Simulation summary

amorphous oxide of In and Ga in the atomic ratio 1:2, O atom (neighbours Ga at 1.83 Å (which has 4 O), Ga at 1.89 Å (4 O), Ga at 1.99 Å (5 O); 2.67 Å from the defect) at interstitial H (charge -1; as H on metal; nearest metals In at 1.8 Å, Ga at 1.9 Å, Ga at 2.6 Å, In at 2.7 Å and Ga at 3.2 Å)
functional: LAK ΔSCF on r²SCAN geometries
remark: not checked against measurements; a learned potential made the glass; usually not the lowest form at this charge; without the cell's charged background, about 0.2 eV higher per unit of positive charge
core-electron binding energy shift ΔCEBE of O 1s from the O mean in the defect-free film: 0.47 eV

amorphous Al₂O₃/amorphous SiO₂ heterostructure, O atom (bonded to 1 Si at 1.68 Å and 2 Al at 1.89 to 1.97 Å; 2.3 Å from the defect's centre; 0.6 Å into the amorphous SiO2 from the interface) at an O vacancy with added H (charge -1; 1.4 Å into the amorphous Al2O3 from the interface) in a stack
functional: HSE06 ΔSCF
remark: atoms' shifts narrowly missed their lab check; one small model of the interface; includes a wider rearrangement of the stack
O 1s core-level shift relative to the same atom in the defect-free structure: 1.40 eV

nitrided SiO₂ film on the polar 4H-SiC surfaces, O atom (bonded to 2 Si at 1.62 to 1.68 Å with an angle of 118°; 3.1 Å from the defect's centre; 4.0 Å into the amorphous SiO2 from the interface at the Si face (0001) of 4H-SiC) at interstitial H (charge +1; 1.4 Å into the amorphous SiO2 from the interface at the Si face (0001) of 4H-SiC) in a stack
functional: r²SCAN ΔSCF on HSE06 geometries
remark: atoms' shifts narrowly missed their lab check; one small model of the interface
O 1s core-level shift relative to the same atom in the defect-free structure: 0.90 eV

amorphous In-Ga-Zn-O (In:Ga:Zn = 1:1:4), hydroxyl's O at an O vacancy holding two H (charge +2)
functional: r²SCAN ΔSCF
remark: a learned potential made the glass; without the cell's charged background, about 0.2 eV higher per unit of positive charge; some sites aren't minima in HSE06
O 1s core-level shift (CLS) averaged over 6 sites and referenced to the mean O binding energy in the defect-free film: 1.42 eV
O 1s chemical shift with respect to the average O 1s binding energy in the defect-free film, lowest of 6 sites: 0.85 eV
ΔBE(O 1s) relative to the O mean in the defect-free film (max of 6 sites): 1.93 eV